Simulation summary

DFT-HSE06 gives tetragonal Na4TeO5 (space group I4) (+1% (110) biaxial strain, out-of-plane dimension fixed) a calculated smallest direct gap of 3.758 eV, an energy relative to the unstrained cell of 0.856 meV/atom and a mean in-plane stress, positive in tension of 1.036 GPa. DFT-PBEsol gives MgCd2Te3 (space group Cc) (-0.5% uniaxial strain along [010]) a calculated smallest direct gap of 1.225 eV.